Within r2SCAN, a neutral Ir interstitial in HfIrGe (Pnma) (24-atom cell, from the pure elements) is found to have a ΔE_f of 4.17 eV.